{"formula": "BaZn2Al", "sg": "#166", "case": "(11-20) slab, 6.6 Å film", "xc": "GGA-PBEsol", "specific surface energy [J/m²]": 0.74}
{"formula": "rutile TiO2", "case": "(001) slab, 7.4 Å film", "xc": "PBEsol+U", "remark": "doubtful: it includes the strain energy of another functional's geometry", "specific surface energy [J/m²]": 1.84, "experimental value": "TiO2 (rutile, P42/mnm): mean surface energy = 2.2 J/m² (anhydrous surface)"}